SiGe (F-43m) with In on 3.7% of the Si sites (8.7×10²⁰ cm⁻³), ordered alloy, periodic array of neutral dopants, at the undoped r2SCAN lattice, no spin-orbit coupling; r2SCAN (remark: the same calculation in HSE06 missed its lab check); calculated shift in bandgap energy from the undoped to the doped crystal (host-like band edges) -0.188 eV
zinc blende CSi, Ni dopant on a C site, charge +2, Ni relaxed off the site, like an interstitial beside a vacancy, no free-carrier scattering; PBEsol (partly with r2SCAN force constants) + T-matrix and Boltzmann transport (remark: the same calculation in r2SCAN missed its lab check on dopants that give free carriers; the defect's scattering is probably a little low; may not be converged in the phonon mesh; from a small supercell, whose images affect the defect strongly); critical defect concentration for a 10% drop in κ_L at 300 K 1.8e+18 cm⁻³; critical defect concentration for a 50% drop in κ_L at 300 K 3.1e+19 cm⁻³